## cubic GaP(110) with a tetragonal SnO₂(110) overlayer
r²SCAN+rVV10 with HSE06 band edges results
valence offset (film less substrate): -2.51 eV
conduction offset (film less substrate): -1.87 eV

## K on ZnS(110)
r²SCAN with HSE06 band edges results
remark: this method failed a lab check: a barrier's change between two contacts on one III–V crystal; this method failed a lab check: a barrier's change between two nitrides or other such compounds on Si or Ge
electron barrier: 0.04 eV
hole barrier: 3.31 eV

## AlPt gate on ZrO₂
DFT-r2SCAN results
remark: a learned potential made the glass
work function of the parted electrode: 4.379 eV
unrelaxed work of separation: 2.143 J/m²

## Fm-3m Pb(110) on Pnma Ru2Si(100)
r²SCAN+rVV10 results
work of separation: 2.84 J/m²
shortest distance across: 2.67 Å
contact potential: -0.45 eV

## Si0.75Ge0.25/Si0.9375Ge0.0625 on Si0.75Ge0.25(001)
HSE06 + SOC results
electron barrier from the first layer into the second: -0.156 eV
hole barrier from the first layer into the second: 0.113 eV
computed first layer's gap: 1.020 eV
computed second layer's gap: 0.978 eV

## HfMg on amorphous HfO2
r²SCAN with HSE06 band edges results
remark: a learned potential made the glass; doubtful
hole barrier: 4.554 eV

## film of Rh(111) on polar orthorhombic hafnia-type ZrO₂(210)
r²SCAN+rVV10 with HSE06 band edges results
electron barrier: 2.53 eV

## crystalline Zn₃Ag gate on Al₂O₃, with 2 O/nm² at the interface
r²SCAN with HSE06 band edges results
remark: a learned potential made the glass; doubtful
hole barrier: 4.144 eV

## V₂B₃ on O-terminated diamond(111)
DFT-r2SCAN results
interface energy: -3.69 J/m²

## orthorhombic PtGe₂(101) grown on trigonal CuScS₂(112̄0)
r²SCAN+rVV10 results
remark: this method failed a lab check: work of separation
work of separation: 1.25 J/m²

## chalcopyrite MgGeP₂(100) with a tetragonal ZnSiAs₂(100) overlayer, lattice match 2
r²SCAN+rVV10 results
remark: not checked against measurements
valence offset (film less substrate): 0.67 eV
conduction offset (film less substrate): 0.31 eV

## Be5Au on 6H-SiC(000-1)
r²SCAN with HSE06 band edges results
remark: this method failed its lab check
electron barrier: 1.60 eV
hole barrier: 1.31 eV